Computed values

InRhEr<sub>4</sub> (F-43m, #216) / r²SCAN / modulus of rigidity (G) 35.7 GPa / elastic modulus 91.5 GPa / Poisson ratio 0.28 / crystal density 9.68 g/cm^3 / modulus of hydrostatic compression 69.7 GPa / universal anisotropic index 0.00
VCuSb (P4/nmm) / r²SCAN / modulus of rigidity (G) 48.7 GPa / elastic modulus 124 GPa / Poisson ratio 0.28 / crystal density 7.84 g/cm^3 / modulus of hydrostatic compression 91.9 GPa / universal anisotropic index 0.55
IrNdGe (Pnma, #62) / r²SCAN / modulus of rigidity (G) 42.6 GPa / elastic modulus 115 GPa / Poisson ratio 0.35 / crystal density 11.3 g/cm^3 / modulus of hydrostatic compression 129 GPa / universal anisotropic index 0.34
MgCu2Zn9 (P6/mmm) / r²SCAN / modulus of rigidity (G) 39.8 GPa / elastic modulus 104 GPa / Poisson ratio 0.31 / crystal density 7.16 g/cm^3 / modulus of hydrostatic compression 86.4 GPa / universal anisotropic index 0.85
Bi<sub>6</sub>Y<sub>5</sub>Ba (C2/m, #12) / r²SCAN+rVV10 / modulus of rigidity (G) 27.3 GPa / elastic modulus 69.9 GPa / Poisson ratio 0.28 / crystal density 7.68 g/cm^3 / modulus of hydrostatic compression 53.3 GPa / universal anisotropic index 2.1
ordered Ca<sub>2</sub>Mg<sub>0.5</sub>Zn<sub>0.5</sub> (F-43m, #216) / r²SCAN / modulus of rigidity (G) 12.3 GPa / elastic modulus 31.7 GPa / Poisson ratio 0.29 / crystal density 2.08 g/cm^3 / modulus of hydrostatic compression 24.6 GPa / universal anisotropic index 0.12
Ti<sub>6</sub>CP<sub>2</sub> (C2/m, #12) / r²SCAN / modulus of rigidity (G) 101 GPa / elastic modulus 251 GPa / Poisson ratio 0.25 / crystal density 4.73 g/cm^3 / modulus of hydrostatic compression 164 GPa / universal anisotropic index 0.22
Pb<sub>3</sub>Sr<sub>2</sub>O<sub>8</sub> (C2/m, #12) / r²SCAN / modulus of rigidity (G) 34.6 GPa / elastic modulus 92.6 GPa / Poisson ratio 0.34 / crystal density 7.20 g/cm^3 / modulus of hydrostatic compression 92.6 GPa / universal anisotropic index 0.58
IrRhP<sub>6</sub> (C2/m, #12) / r²SCAN / modulus of rigidity (G) 118 GPa / elastic modulus 288 GPa / Poisson ratio 0.22 / crystal density 6.16 g/cm^3 / modulus of hydrostatic compression 172 GPa / universal anisotropic index 0.00
HfSc<sub>3</sub> (Imm2, #44) / r²SCAN / modulus of rigidity (G) 42.2 GPa / elastic modulus 105 GPa / Poisson ratio 0.24 / crystal density 5.43 g/cm^3 / modulus of hydrostatic compression 67.6 GPa / universal anisotropic index 0.02
MoInOF<sub>2</sub> (P4/mmm, #123) / r²SCAN+U / modulus of rigidity (G) 41.3 GPa / elastic modulus 110 GPa / Poisson ratio 0.33 / crystal density 5.90 g/cm^3 / modulus of hydrostatic compression 109 GPa / universal anisotropic index 3.3
Rh<sub>3</sub>CuCa<sub>2</sub>O<sub>8</sub> (Cm, #8) / r²SCAN / modulus of rigidity (G) 33.8 GPa / elastic modulus 93.0 GPa / Poisson ratio 0.38 / crystal density 5.44 g/cm^3 / modulus of hydrostatic compression 116 GPa / universal anisotropic index 2.3
SrNH (Pnma) / r²SCAN / modulus of rigidity (G) 34.0 GPa / elastic modulus 84.6 GPa / Poisson ratio 0.25 / crystal density 4.10 g/cm^3 / modulus of hydrostatic compression 52.3 GPa / universal anisotropic index 0.76
ordered TiTe<sub>0.5</sub>Se<sub>1.5</sub> (C2/m, #12) / r²SCAN+rVV10 / modulus of rigidity (G) 22.0 GPa / elastic modulus 54.0 GPa / Poisson ratio 0.22 / crystal density 5.40 g/cm^3 / modulus of hydrostatic compression 27.6 GPa / universal anisotropic index 2.4
Mg<sub>9</sub>Ca<sub>2</sub>Ba (R-3m, #166) / r²SCAN / modulus of rigidity (G) 20.4 GPa / elastic modulus 50.1 GPa / Poisson ratio 0.23 / crystal density 2.10 g/cm^3 / modulus of hydrostatic compression 30.6 GPa / universal anisotropic index 0.14
FeLaGeSi (P2<sub>1</sub>/m, #11) / r²SCAN / modulus of rigidity (G) 56.2 GPa / elastic modulus 139 GPa / Poisson ratio 0.24 / crystal density 6.43 g/cm^3 / modulus of hydrostatic compression 87.5 GPa / universal anisotropic index 0.42
AuFeV (I4mm, #107) / r²SCAN / modulus of rigidity (G) 69.2 GPa / elastic modulus 179 GPa / Poisson ratio 0.30 / crystal density 11.5 g/cm^3 / modulus of hydrostatic compression 147 GPa / universal anisotropic index 1.2
CoSi<sub>64</sub> (R-3m, #166) / r²SCAN / modulus of rigidity (G) 66.5 GPa / elastic modulus 163 GPa / Poisson ratio 0.22 / crystal density 2.38 g/cm^3 / modulus of hydrostatic compression 97.4 GPa / universal anisotropic index 0.24
barium fluorotitanate (BaTiF<sub>6</sub>) (R-3m, #166) / r²SCAN / modulus of rigidity (G) 26.9 GPa / elastic modulus 69.9 GPa / Poisson ratio 0.30 / crystal density 4.34 g/cm^3 / modulus of hydrostatic compression 58.7 GPa / universal anisotropic index 0.65
AgSr (Cmcm, #63) / r²SCAN / modulus of rigidity (G) 14.6 GPa / elastic modulus 37.7 GPa / Poisson ratio 0.29 / crystal density 5.13 g/cm^3 / modulus of hydrostatic compression 30.0 GPa / universal anisotropic index 0.28; vs measured: AgSr (orthorhombic, Pnma): density = 5.13 g/cm³ (X-ray diffraction)
AlBiSe (P2<sub>1</sub>/m, #11) / r²SCAN+rVV10 / modulus of rigidity (G) 12.2 GPa / elastic modulus 30.5 GPa / Poisson ratio 0.24 / crystal density 5.83 g/cm^3 / modulus of hydrostatic compression 17.3 GPa / universal anisotropic index 3.0
La<sub>6</sub>GeBi<sub>2</sub>Te<sub>3</sub> (C2/m, #12) / r²SCAN+rVV10 / modulus of rigidity (G) 31.7 GPa / elastic modulus 80.2 GPa / Poisson ratio 0.26 / crystal density 6.90 g/cm^3 / modulus of hydrostatic compression 56.9 GPa / universal anisotropic index 1.8
K<sub>3</sub>ReO<sub>2</sub>C<sub>4</sub>N<sub>4</sub> (P-1, #2) / r²SCAN / modulus of rigidity (G) 8.2 GPa / elastic modulus 21.9 GPa / Poisson ratio 0.33 / crystal density 2.72 g/cm^3 / modulus of hydrostatic compression 19.8 GPa / universal anisotropic index 0.74
SrMg2Ga2 (I4/mmm) / r²SCAN / modulus of rigidity (G) 31.3 GPa / elastic modulus 76.2 GPa / Poisson ratio 0.22 / crystal density 3.81 g/cm^3 / modulus of hydrostatic compression 44.7 GPa / universal anisotropic index 0.16
Nb8Al (Fmmm) / r²SCAN / modulus of rigidity (G) 48.9 GPa / elastic modulus 134 GPa / Poisson ratio 0.37 / crystal density 7.98 g/cm^3 / modulus of hydrostatic compression 170 GPa / universal anisotropic index 0.06
PTeS3 (P21/c) / r²SCAN+rVV10 / modulus of rigidity (G) 7.5 GPa / elastic modulus 19.0 GPa / Poisson ratio 0.26 / crystal density 3.19 g/cm^3 / modulus of hydrostatic compression 11.5 GPa / universal anisotropic index 6.2
GaZr<sub>2</sub>P<sub>3</sub>O<sub>12</sub> (R-3c, #167) / r²SCAN / modulus of rigidity (G) 48.6 GPa / elastic modulus 128 GPa / Poisson ratio 0.32 / crystal density 3.35 g/cm^3 / modulus of hydrostatic compression 120 GPa / universal anisotropic index 0.44
Ti3MoC4 (R-3m) / r²SCAN / modulus of rigidity (G) 209 GPa / elastic modulus 504 GPa / Poisson ratio 0.21 / crystal density 5.88 g/cm^3 / modulus of hydrostatic compression 286 GPa / universal anisotropic index 0.04
PtUGe (Pnma, #62) / r²SCAN / modulus of rigidity (G) 52.3 GPa / elastic modulus 137 GPa / Poisson ratio 0.31 / crystal density 13.9 g/cm^3 / modulus of hydrostatic compression 113 GPa / universal anisotropic index 0.42
Zn<sub>2</sub>RuLa (Pnma, #62) / r²SCAN / modulus of rigidity (G) 27.1 GPa / elastic modulus 73.7 GPa / Poisson ratio 0.36 / crystal density 7.87 g/cm^3 / modulus of hydrostatic compression 84.9 GPa / universal anisotropic index 0.95
CrMn2Ru (Fm-3m) / r²SCAN / modulus of rigidity (G) 81.0 GPa / elastic modulus 205 GPa / Poisson ratio 0.26 / crystal density 7.94 g/cm^3 / modulus of hydrostatic compression 144 GPa / universal anisotropic index 0.54
Ir<sub>2</sub>NiO<sub>6</sub> (P321, #150) / r²SCAN+U / modulus of rigidity (G) 115 GPa / elastic modulus 297 GPa / Poisson ratio 0.29 / crystal density 9.86 g/cm^3 / modulus of hydrostatic compression 237 GPa / universal anisotropic index 0.85